When CuPt-ordered Ga2PAs (R3m) is calculated with GGA-PBEsol, the C33 is 159.2 GPa, the C44 is 42.46 GPa, the ν_VRH is 0.241, the Vickers hardness (empirical model) is 7.264 GPa, the longitudinal wave velocity of the polycrystalline aggregate is 5.437 km s⁻¹ and the transverse sound velocity vt of the polycrystalline aggregate is 3.175 km s⁻¹.